Computed values

compound  space group  case  functional  remark  shortest He-Ti interatomic distance [Å]  shortest He-Al interatomic distance [Å]  He offset from the nearest ideal Ti position [Å]
AlTi  P4/mmm  $\mathrm{He_{i}}$, energetically preferred site, He with 1 Ti and 4 Al neighbors  r²SCAN  run without spin, though r2SCAN would give the crystal moments  1.71  2.20  1.57